Simulation summary

Crystal & System & Functional & Remark & ¹¹⁵In nuclear quadrupole coupling constant (C_Q) [MHz] \\
\hline
a-InGaZnO$_{4}$ (cooling rate 270 K/ps) & In atom (bonded to 7 O; to 6 O without the defect; 2.92 Å from the defect) at interstitial H (charge -1; as a hydroxyl; nearest metals Zn at 2.3 Å, In at 2.5 Å, In at 2.6 Å, In at 2.7 Å and In at 2.9 Å) & HSE06 on r2SCAN geometries & such values missed their lab check, which had only other elements; a learned potential made the glass; metals trap two of the electrons, and in HSE06 such forms are almost never as stable as charge +1 & -220 \\